Compound; Symmetry; Theory; Bare plasma frequency ωpl [eV]; Square root of the mean-square Fermi velocity [×10⁵ m/s]; Product of electrical resistivity ρ and carrier mean free path λ [×10⁻¹⁶ Ω m²]; Degree of spin polarization of the current [%]
Mn4GaSe8; F-43m; r2SCAN; 2.20; 4.24; 47.0; 93